Computed values

With r2SCAN, we obtain for BaAl4S7 in Pmn21 (remark: signs depend on the cell's orientation) an electrons' part of the Pockels coefficient (r33) of 1.01 pm/V, an electrons' part of the Pockels coefficient (r13) of -0.50 pm/V, an electrons' part of the Pockels coefficient (r23) of -0.38 pm/V, an electrons' part of the Pockels coefficient (r51) of -0.50 pm/V and an electrons' part of the Pockels coefficient (r42) of -0.37 pm/V. With r2SCAN, we obtain for Cr2HfS4 in C2/m a rms displacement at 298 K (S, a) of 0.086 Å, a rms displacement at 298 K (S, b) of 0.085 Å and a rms displacement at 298 K (S, c) of 0.083 Å.